DFT results

YAgSn [F-43m, No. 216]; PET-OMat-S (machine-learned potential); formation energy -0.56 eV per atom
Ba2Zn2BiSbF2 [P4mm, No. 99]; LDA (remark: doubtful: it includes the strain energy of another functional's geometry); formation energy -1.82 eV per atom
WNi3In2 [P4/mmm, No. 123]; r²SCAN; formation energy 0.03 eV per atom
Sc2GeS [P63/mmc]; PBEsol; formation energy -1.38 eV per atom
BaCa4O5 [C2/m]; SevenNet-0 (machine-learned potential); formation energy -2.83 eV per atom
Hf3AuAl3Si2 [P-62m]; MACE-MPA-0 (machine-learned potential); formation energy -0.56 eV per atom
TiCoZn [Cmcm, No. 63]; HSE06; formation energy -0.08 eV per atom
Ti6Al2N [Fm-3m, No. 225]; MACE-MPA-0 (machine-learned potential); formation energy -0.67 eV per atom
InAl4N4As [R3m, No. 160]; HSE06; formation energy -0.70 eV per atom
Ta2NbSi2C5 [P3m1, No. 156]; OFR2; formation energy -0.05 eV per atom
CdBeSe2 [I-42d, No. 122]; LDA; formation energy -0.65 eV per atom
Lu2RuNi3 [R-3m, No. 166]; r²SCAN; formation energy -0.43 eV per atom
Zr4CN3 [Pmmm, No. 47]; TM; formation energy -1.69 eV per atom
Pt5AlSn [P4/mmm, No. 123]; r²SCAN; formation energy -0.58 eV per atom
SnPb3CGe3 [P3m1, No. 156]; SCAN (remark: doubtful: it includes the strain energy of another functional's geometry); formation energy 0.61 eV per atom
La3SnO [Imm2, No. 44]; r²SCAN; formation energy -1.64 eV per atom
Mn3PtN antiperovskite; MACE-MPA-0 (machine-learned potential) (remark: not the ground state); formation energy -0.42 eV per atom
IrIn2 [I4/mcm, No. 140]; N12; formation energy -0.19 eV per atom
RaGa2H6 [R3m, No. 160]; HSE06 (remark: doubtful: it includes the strain energy of another functional's geometry); formation energy -0.11 eV per atom
Zr2N [R-3m, No. 166]; HSE06; formation energy -1.26 eV per atom
Ba6Cu2AuBi3 [Immm, No. 71]; rev-vdW-DF2; formation energy -0.66 eV per atom
Cs2BaPtO4 [I-4m2, No. 119]; r²SCAN+D3(BJ)-ATM; formation energy -1.51 eV per atom
FeCo4Mn [P3m1, No. 156]; PBEsol; formation energy 0.03 eV per atom
RhNiSi4 [R-3m, No. 166]; OFR2; formation energy -0.42 eV per atom